Simulation summary

Crystal  Theory  Remark  Barrier height from the adsorbed reactant to the transition state [eV]
splitting of surface-bound Mo(NH3)Br2 into surface-bound Mo(NH3)Br and one bromine adatom on the (001) face of beta-Mo2N terminated by molybdenum and nitrogen  optB88-vdW//rev-vdW-DF2  the same calculation in rev-vdW-DF2 missed its lab check  0.58